DFT results

When a surface O atom (bonded to 3 Hf, and to Mo of the adsorbate; 0.3 Å below the adsorbate-free surface's top heavy atom) beside intact adsorbed MoF6 on bare, unpassivated (1̄11) surface of the monoclinic polymorph of HfO₂ (coverage 0.76 × 10¹⁴ cm⁻²) is calculated with r2SCAN on r2SCAN+rVV10 geometries (remark: at best metastable, as a reacted form is lower; less sure, as electrons probably drifted into a level that the hole pulls down), the Bader atomic charge q(O) in the core-hole final state, hole charge counted is -0.73 e.